At the LDA + Landauer transport level, a Σ = 13 (320)[001] symmetrical tilt grain boundary decorated with cobalt in face-centred cubic Cu (substituted for Cu, areal solute concentration 1.45 atoms/nm²) (remark: the same calculation in r2SCAN missed its lab check on pure metals' clean boundaries; the solute hardly binds there; the solute's site lies off the boundary plane; the functionals differ widely on the added resistance; what a magnetic solute adds depends strongly on the functional; may not be converged) shows a RA of the spin-up channel alone of 0.257 fΩ m² and a spin-down RA product of 0.724 fΩ m².
According to LDA + Landauer transport, Mn substituting for Cu at the (211) twin boundary in θ-CuAl2 (solute coverage 2.71 atoms/nm²) (remark: the same calculation in r2SCAN missed its lab check on pure metals' clean boundaries; may include another fault beside the boundary; what a magnetic solute adds depends strongly on the functional; the functionals differ on the solute's moment; may not be converged) has a RA of the spin-up channel alone of 2.10 fΩ m² and a spin-down RA product of 2.30 fΩ m².
According to r²SCAN + Landauer transport, Mn substituting for Ru at the Σ5 (310)[001] symmetric tilt grain boundary in CsCl-type RuAl (1.18 solute atoms per nm²) (remark: this method missed its lab check on pure metals' clean boundaries; what a magnetic solute adds depends strongly on the functional; may not be converged) has a RA of the spin-up channel alone of 4.51 fΩ m² and a spin-down RA product of 4.48 fΩ m².
According to r²SCAN + Landauer transport, Co at the symmetric (10$\bar{1}$1)[1$\bar{2}$10] tilt GB in Ru (hcp) (substituted for Ru, areal solute concentration 1.52 atoms/nm²) (remark: this method missed its lab check on pure metals' clean boundaries; the functionals differ widely on the added resistance; what a magnetic solute adds depends strongly on the functional; the functionals differ on the solute's moment; may not be converged) has a RA of the spin-up channel alone of 0.752 fΩ m² and a spin-down RA product of 0.570 fΩ m².
According to PBEsol + Landauer transport, Mn substituting for Al at the Σ3 (112)[1-10] symmetric tilt grain boundary in CsCl-type NiAl (1.24 solute atoms per nm²) (remark: the same calculation in r2SCAN missed its lab check on pure metals' clean boundaries; what a magnetic solute adds depends strongly on the functional; may not be converged) has a RA of the spin-up channel alone of 0.635 fΩ m² and a spin-down RA product of 0.782 fΩ m².